When interstitial O near the interface of amorphous ZrO2 on amorphous Al2O3 (1.5 Å into the amorphous Al2O3 from interface 1, bonded to 1 Al + 3 Zr at charge +2, bonded to 3 Al + 1 Zr at charge -2) is calculated with HISS (remark: one site in one model; a metastable level in HSE06; includes a wider rearrangement of the stack; not converged with the cell's size; the same calculation in HSE06 missed its lab check), the thermodynamic transition level ε(-1/-2) relative to the valence band maximum of amorphous ZrO2 is 1.09 eV. When V_O defect in the interface region of a-ZrO2 on a-SiO2 (2.0 Å into the amorphous ZrO2 from interface 2, at a site bonded to 3 Zr) is calculated with hybrid DFT (HSE06) (remark: one site in one model; a metastable level; the glass itself may hold the carrier; not converged with the cell's size; a lower structure may be missing; this method missed its lab check), the thermodynamic transition level ε(+2/+1) relative to the valence band maximum of amorphous ZrO2 is 5.01 eV, the (+2/+1) charge transition level below the CBM of amorphous ZrO2 is 0.06 eV, the thermodynamic transition level ε(+2/+1) relative to the valence band maximum of amorphous SiO2 is 5.50 eV and the (+2/+1) charge transition level below the CBM of amorphous SiO2 is 1.97 eV.